First-principles data

DFT-HSE06 predicts that a missing N atom in sinoite (disilicon dinitride oxide) (total spin moment of 1 μB in the 0 charge state and 0 μB in the -1 charge state) (remark: the same atoms are lower as another defect; such barriers missed their lab check, and real ones can be far lower) has a classical electron capture barrier at charge 0 from the configuration coordinate diagram of 0.70 eV, an Eb (Marcus), electron capture, q = 0 of 0.63 eV, a classical hole trapping barrier from configuration-coordinate potential energy curves, defect charge -1 before capture of 1.67 eV and a Marcus barrier for hole capture in charge state -1 of 1.09 eV.
LDA on rescaled PBEsol geometries predicts that the B step (close-packed, with a triangular microfacet) on the (111) surface of NiSi2 (fluorite structure, unreconstructed, terrace ending in a whole Si-Ni-Si layer, one layer high, from the vicinal (221) surface with terraces 11.0 Å wide, lowest-energy edge termination in PBEsol at midway chemical potentials, whose least coordinated atom is Ni with 6 neighbours, stoichiometric) (remark: such dipoles came out smaller than the few measured ones) has a step dipole moment per repeat unit (positive when it reduces the work function) of -0.167 D.
transition-state theory on r2SCAN+rVV10 gives tetrakis(tert-butoxo)hafnium adsorbed on clean (001) surface of C54-TiSi2 (A = 1.57 nm², P = 10 Pa) (remark: not checked against measurements; the slab has a lower form) a log10 θeq of the intact molecule at 250 °C, neglecting reactions of 0.0.
scalar-relativistic r2SCAN gives a pair of neutral Br and Pb atoms in vacuum (zero of energy at infinitely separated atoms, lowest electronic state obtained) (remark: not checked against measurements) an interaction energy ΔE_int at 0.35 Å of 9822.3 eV, an interaction energy ΔE_int at 0.4 Å of 6790.6 eV, an interaction energy ΔE_int at 0.45 Å of 4789.6 eV, an interaction energy ΔE_int at 0.5 Å of 3413.6 eV, an interaction energy ΔE_int at 0.6 Å of 1844.8 eV and an interaction energy ΔE_int at 0.7 Å of 1078.5 eV.
r2SCAN+rVV10 gives a surface Ir atom (bonded to 9 Ir, and to N of the adsorbate; 1.1 Å below the adsorbate-free surface's top heavy atom) beside intact adsorbed N2 on p(2×2)-O/Ir(111) (0.25 ML, fcc hollow) (surface coverage 0.98 nm⁻²) a length of the shortest iridium–iridium bond of 2.73 Å, a maximum Ir–Ir bond length of 2.79 Å and a r(Ir_surf–N_ads) of 1.93 Å.
LAK on r2SCAN geometries predicts that a Ga atom (neighbours O at 1.83, 1.87, 1.99 and 2.12 Å; H at 1.65 Å; nearest metal Zn at 2.72 Å; 1.65 Å from the defect) at interstitial H (charge -1; as H on metal; nearest metals Ga at 1.7 Å, In at 2.1 Å, In at 2.4 Å, Zn at 2.8 Å and In at 3.0 Å) in amorphous 1:2:1 indium-gallium-zinc oxide (remark: such values missed their lab check; a learned potential made the glass; usually not the lowest form at this charge; includes a lasting rearrangement of the glass) has a gallium-71 quadrupolar coupling C_Q of -26.9 MHz and an EFG asymmetry parameter η of 0.38.
B2GP-PLYP-D3(BJ)//ωB97X-D3(BJ) gives the gas-phase dissociative electron attachment e⁻ + GaH2Me → GaH2⁻ + CH3 (remark: not checked against measurements) a thermochemical reaction threshold ΔE(0 K) of 2.11 eV.
optB88-vdW//rev-vdW-DF2 gives AlH2(N(CH3)3) adsorbed on Al/Sc-terminated Al3Sc(111) (remark: the same calculation in rev-vdW-DF2 missed its lab check) a formation energy relative to Al(s), CH4(g), NH3(g) and H2(g) of 0.88 eV.
DFT-PBEsol predicts that BaTiO3 perovskite (2 Nb_Ti + 1 Ba vacancy per 8 f.u.) (stress-free monoclinic Cm phase, most stable ordering found, pseudocubic frame with a ≤ b ≤ c) (remark: not checked against measurements; the cell is polar, so this may be a frozen ferroelectric's response; includes local shifts around the defects) has an ionic contribution to the polarization based on formal charges of 15.5 μC/cm².
r2SCAN on HSE06 geometries predicts that a substitutional C impurity at the Si site adjacent to a missing Si atom in alpha-quartz silica (-3 charge state, S = 1/2, symmetry close to C1) (remark: HSE06, which gave the structure, may spread the hole too far) has a N↑ − N↓ summed over all C atoms of 0.00 electrons, a N↑ − N↓ summed over all O atoms of 0.98 electrons and a N↑ − N↓ summed over all Si atoms of 0.02 electrons.
optB88-vdW//r2SCAN+rVV10 predicts that the reaction O-H* + Ru(tmm)(CO)3 → O-Ru(CO)3(tmm·H)* (Ru(tmm)(CO)3 = tricarbonyl(trimethylenemethane)ruthenium) at a full inhibitor layer of (dimethylamino)trimethylsilane (bound by SiMe3(NMe2) + H* → SiC3H9* + C2H7N; 2.7 per nm²), less one molecule per cell, on amorphous MoO3 with an OH density of 4.1 nm⁻², as a model of native Mo oxide (A = 1.46 nm² per cell) (remark: not checked against measurements; one patch of a glass that a learned potential made) has a final-state energy with products adsorbed, relative to reactants at infinite separation of -1.24 eV.
DFT-r2SCAN gives H in an interstitial position adjacent to O in an interstitial position in zinc-blende SiGe (chemically ordered alloy, most stable configuration at every charge state) (remark: not checked against measurements) a relaxation volume of the defect with charge -1, electron chemical potential at the VBM of 11.5 Å^3, a relaxation volume for q = -1, EF at the CBM of 14.3 Å^3, a (dE_f/dε_∥)_min over orientations, (001) biaxial strain, tension positive, q = -1, EF = E_VBM of -82 meV/%, a maximum dE_f/dε over defect orientations for biaxial tensile strain in the (001) plane, q = -1, EF at the VBM of -73 meV/%, a strain sensitivity of the defect formation energy under [110] uniaxial tensile stress, signed minimum over orientations (q = -1, Fermi level at VBM) of -88 meV/% and a max ∂E_form/∂ε for [110] uniaxial stress, tension positive, maximum taken over orientations, charge state q = -1, εF = VBM of 9 meV/%.